First-principles data

When AlLa$_{2}$Y (space group P4/mmm, #123) is calculated with OFR2, the formation energy per atom is -0.08 eV atom⁻¹.
When In$_{5}$AlN$_{3}$P$_{3}$ (space group P3m1, #156) is calculated with TM, the volume is 19.2 Å^3/atom.
When WTiSiGe3 (space group C2) is calculated with PBEsol, the volume is 14.8 Å^3/atom.
When BaIr$_{2}$Sb$_{2}$ (space group I4/mmm, #139) is calculated with PBEsol, the formation energy per atom is -0.45 eV atom⁻¹.
We ran LDA on Zn$_{2}$CdHgS$_{3}$Se (space group Amm2, #38) (under biaxial strain of +2.25% in the (100) plane) and found that its lowest zone-center optical phonon frequency (negative if imaginary) is 30.02 cm-1.
We ran PBEsol on Zr$_{2}$RuPd (space group Fm$\bar{3}$m, #225) and found that its formation energy per atom is -0.59 eV atom⁻¹.
We ran optB88-vdW on titanium diselenide (TiSe$_{2}$) (space group P6$_{3}$mc, #186) and found that its density of states within about 0.2 eV of the Fermi energy is 0.325 states/eV per atom.
We ran SevenNet-l3i5+D3(BJ) (machine-learned potential) on Cu$_{2}$InAlSe$_{4}$ (space group I$\bar{4}$, #82) ((001) biaxial strain, ε$_{∥}$ = +1.5%, ε$_{⊥}$ = 0) and found that its lowest zone-center optical phonon frequency (negative if imaginary) is 53.84 cm-1.
We ran PBEsol on In$_{4}$Al$_{2}$As$_{3}$P$_{3}$ (space group P3m1, #156) and found that its hole effective mass (harmonic mean over directions) is 0.171 m_0, its G$_{Hill}$ is 32.23 GPa, its Young's modulus (Voigt–Reuss–Hill average) is 83.20 GPa, its C$_{11}$ is 112.8 GPa and its C$_{12}$ is 47.93 GPa.
We ran RS-DDH on CsKWO2F4 (space group Cm) (+3% biaxial strain in the (001) plane) and found that its calculated minimum direct band gap is 7.059 eV.
When MgBi$_{2}$S$_{6}$ (space group C2/m, #12) is calculated with r2SCAN, the volume is 25.4 Å^3/atom.
We ran HSE06 on NbNi (space group P4/mmm, #123) (constrained to the VNi lattice) and found that its net spin moment is 0.21 μ_B/atom.
When Zr$_{2}$NbAu (space group P4/mmm, #123) is calculated with SCAN, the formation energy per atom is -0.41 eV atom⁻¹.
When BaZrAg (space group P4/nmm, #129) is calculated with HSE06, the density of states within about 0.2 eV of the Fermi energy is 1.136 states/eV per atom.
We ran HISS on LaAuN (space group P4/nmm, #129) and found that its lowest zone-center optical phonon frequency (negative if imaginary) is 66.23 cm-1.
When Ba$_{3}$Sc$_{2}$Cu$_{2}$O$_{5}$S$_{2}$ (space group I4/mmm, #139) (uniaxial strain ∥ [001]: -2.25%, transverse dimensions constant) is calculated with PBEsol, the lowest zone-center optical phonon frequency (negative if imaginary) is 43.38 cm-1, the average high-frequency dielectric constant is 6.101 and the orientationally averaged refractive index in the long-wavelength limit is 2.470.